First-principles data

[LDA] W, film with its surfaces parallel to the (111) planes, roughly 7 Å in thickness, outermost W sites occupied by Nb: vacuum work function = 3.7 eV